Simulation summary

Within PET-OMat-S (machine-learned potential), a (010) slab of Ti-Co-Cu compound Ti2CoCu (P21/m) (t_film = 4.5 Å) is found to have an E_surf of 2.09 J m-2.